Calculated properties

Q: What does r2SCAN with semicore states give for an O atom (bonded to 2 In and 1 Ga at 1.81 to 2.19 Å) in InGaZnO4 quenched into the amorphous state at 3 K ps⁻¹ (defect-free, melt-quenched sample 2) (remark: such values missed their lab check; a learned potential made the glass)?
A: The ¹⁷O C_Q is 4.35 MHz.

Task: estimate the HSE06 hybrid DFT result for the V_O–P_Si pair in quartz (silica) (P3221) (net spin moment: 1 μB for charge +2, 0 μB for charge +1, metastable defect configuration for charge +1) (remark: such barriers missed their lab check, and real ones can be far lower).
Answer: Marcus-theory energy barrier to electron capture, initial charge +2 2.31 eV, Eb,p (classical, CC diagram, q = +1 before capture) 0.00 eV and Marcus barrier for hole capture in charge state +1 0.00 eV

Task: estimate the r2SCAN molecular dynamics result for one impact of a neutral 25 eV Ar atom on adsorbate-free buckled-dimer Si(100)-p(2×2) surface (incident along the normal, on a line that passes 1.31 Å from Si 0.7 Å below the top and 0.90 Å from Si 1.4 Å below the top, slab at 0 K, depths below the host's highest atom, negative above it) (remark: one trajectory, not a mean).
Answer: potential energy change at 1.2 fs -0.02 eV, potential energy change at 7.1 fs 0.10 eV, potential energy change at 13 fs 0.76 eV, potential energy change at 19.1 fs 3.23 eV, potential energy change at 25.9 fs 9.47 eV and potential energy change at 27.5 fs 10.47 eV

Task: estimate the DFT (PBEsol) result for the band of the Si-N stretch of NH2 bonded to Si (mixed with the motion of the slab's own bonds; 2 modes per cell) at the reacting site after the step N-H* + MoCl5 → N-MoCl4* + HCl on β-Si3N4(0001) covered with NH2 (6.0 nm⁻²) and NH (6.0 nm⁻²) (A_cell = 1.5 nm²) (remark: not checked against measurements; the product may have lower forms).
Answer: per-cell infrared absorption intensity for light polarized normal to the surface 9.9 km/mol

Task: estimate the transition-state theory on optB88-vdW//r2SCAN+rVV10 result for the reaction WF6 → WF5* + F* on clean Ru(0001) (1.01 nm² slab cell, gas phase at 10 Pa) (remark: r2SCAN+rVV10 missed its lab check on sticking probabilities; a higher saddle may lie on the way).
Answer: Arrhenius activation energy referenced to the adsorbed state at 250 °C 0.08 eV, log10[k(250 °C)/s⁻¹] for the adsorbed precursor state reacting 12.1, lg(k_rev/s⁻¹), T = 250 °C 9.1 and lg(rf / s⁻¹) per site, reverse reaction excluded, T = 250 °C 4.1

Q: What does rev-vdW-DF2 give for the reaction Al(acac)(CH3)* → Al(acac)* + CH3* on Mo(110) (acac: acetylacetonate) (remark: this method puts whole depositions too far uphill)?
A: The ΔEr (each adsorbed species calculated separately) is 0.04 eV.

Task: estimate the r2SCAN+rVV10 result for the etch step *Ga + *OH + HF(g) + H2O(g) → *Ga-F + H2O(g) + H2O(g) (HF turning OH into H2O, with H2O as the proton's relay) on GaAs(110), with one OH on each top Ga and one H on each top As (A = 1.35 nm² per surface cell) (remark: the surface is metastable, as it has a lower form).
Answer: difference in zero-point energy between the transition state and the adsorbed state (TS minus adsorbed) -0.02 eV, change in zero-point energy from the separated reactants to the transition state 0.19 eV, ΔZPE of co-adsorption of both reactants, pre-reaction 0.21 eV and zero-point energy correction to the reaction energy, from separated reactants to separated products 0.04 eV

Q: What does ωB97M-V//r2SCAN+rVV10 give for SiMe4 adsorbed on amorphous HfO2 with 6.7 OH per nm² (coverage 0.84 per nm², intact) (remark: not checked against measurements; one small patch, and a learned potential made the glass)?
A: The Ead (negative values indicate attraction to the surface) is -0.72 eV.

Task: estimate the PBEsol ΔSCF on r2SCAN+rVV10 geometries result for an O atom (bonded to H and O, and to Mg of the surface; donating an H bond to O; one of 2 alike) of intact adsorbed H2O2 on bare (100) face of MgO (adsorbed at an areal density of 0.71/nm²) (remark: less sure, as electrons probably drifted into a level that the hole pulls down).
Answer: BE(O 1s) relative to E_vac of the surface prior to adsorption (single-line experimental calibration) 537.71 eV and O 1s core-level shift with respect to the substrate line 3.67 eV

Task: estimate the r2SCAN+rVV10 result for the etch step HCl(g) → Cl (on 1 Al) + H (on 1 O) (HCl splitting its H-Cl bond, starting over Al and O) on clean α-Al2O3(1-102) (A = 1.22 nm² per surface cell).
Answer: ΔZPE of adsorption before reaction 0.05 eV and change in zero-point energy from the separated reactants to the product 0.16 eV

Q: What does PBEsol on HSE06 geometries give for the V_O–V_Ga pair in beta-gallium oxide (charge 0, spin 1/2, on the Ga site with 4 O at a mean 1.84 Å and the O site with 3 Ga at a mean 1.91 Å, about Cs symmetry, nucleus: Ga with 6 O at 1.96 to 2.03 Å, part of the defect, 3.67 Å from the atom with the most spin)?
A: The ⁶⁹Ga quadrupolar coupling constant CQ is 18.0 MHz and the atomic spin population (Voronoi partitioning) is -0.001 electrons.